compound & space group & method & atomic volume [A^3/atom] \\
\hline
Sb2Se8I & I422 & DFT (PBE) & 30 \\